First-principles data

r²SCAN predicts that substitutional chlorine on the antimony site (Cl(Sb)) in cubic AlSb (neutral, Cl relaxed off the site, like an interstitial beside a vacancy) has a minimum principal value of the onsite force-constant tensor Φ_ii of the chlorine atom of 1.0 eV/Å², an intermediate principal value of the onsite force-constant tensor Φ_ii of the chlorine atom of 2.9 eV/Å² and a Cl self-force constant along the stiffest principal axis of 4.5 eV/Å².